When the (100) surface of SnHgS2 (space group P-1) (7.5 Å film) is calculated with r²SCAN, the surface energy is 0.22 J/m².

When silver-site tungsten (WAg) in delafossite silver indium oxide (on 1 of 7 sublattice sites) is calculated with mBEEF (remark: doubtful: the moment doesn't fit the electron count, so bands are partly filled on this k-mesh), the net spin moment of the cell is 1.519 μB and the largest spin moment on one atom is 0.996 μB.

We ran GGA-PBEsol on the (100) surface of VPt4Pd2 (space group C2/m) (8.6 Å film) and found that its surface energy is 2.33 J/m².

When the (101̄0) face of caesium magnesium bromide (CsMgBr₃) (space group P6₃/mmc) (t_film = 13.1 Å) is calculated with HSE, the electron affinity is 1.22 eV.

We ran HSE on selenium-site bromine (BrSe) (site 3 of 4) in MgPb₂Se₃ (space group P3̄m1) (on 1 of 18 sublattice sites) (remark: doubtful: it includes the strain energy of another functional's geometry) and found that its substitution energy is 0.32 eV.

We ran r²SCAN on Ta₃VPt₈Ni₄ (space group I222) and found that its density is 17.33 g/cm³, its mean distance to the nearest neighbour is 2.682 Å, its lattice constant a is 5.393 Å, its lattice constant b is 7.879 Å, its lattice constant c is 10.77 Å and its mean distance from Ta to its 12 nearest neighbours is 2.730 Å.

We ran LDA on ordered Cd₀.₂Zn₀.₈S₀.₄Te₀.₆(112̄0) surface (space group R3m) (t_film = 8.3 Å) and found that its electron affinity is 4.13 eV.

When ZrPdSb(001) surface (space group Pnma) (t_film = 15.8 Å) is calculated with LDA (remark: doubtful: it includes the strain energy of another functional's geometry), the surface energy is 1.76 J/m².

We ran MACE-MPA-0 (machine-learned potential) on Mg₃Hf₂TiN₆ (space group C2/m) and found that its lowest optical phonon at the zone centre (negative if imaginary) is -128.6 cm⁻¹.

When CaZnAs(110) surface (space group C2/m) (t_film = 11.6 Å) is calculated with r²SCAN, the electron affinity is 2.92 eV.

We ran r²SCAN+D3(BJ)-ATM on a neutral Zr vacancy (site 1 of 3) in Zr5TaZn4 (space group P4/mmm) (40-atom cell) and found that its density of states within about 0.4 eV of the Fermi level is 0.839 states/eV per atom.

We ran HISS on the (10-10) surface of WCo4Al (space group P-3m1) (4.0 Å film) and found that its calculated band gap is 0.00 eV.